KLaO<sub>6</sub>Ti<sub>2</sub> (space group P4/mmm), +3% [100] uniaxial strain, lateral dimensions fixed by PET-OMat-S (machine-learned potential) → ΔE vs. the undeformed cell 9.068 meV atom⁻¹, uniaxial stress (tension positive) 7.532 GPa
Ir<sub>2</sub>NbO<sub>8</sub>Ru (space group Imm2) by DFT (PBEsol) → enthalpy of formation -1.4 eV atom⁻¹
Cu2InAl3 (space group Fmm2) by DFT (PBEsol) → a-axis length 4.958 Å, b 8.762 Å, unit-cell edge length c 8.661 Å, ρ 5.699 g/cm³, nearest-neighbor distance averaged over all atoms 2.564 Å
Cu<sub>11</sub>EuLaMg (space group Pmc2<sub>1</sub>) by PBE+U → magnetization M 0.5 μB/atom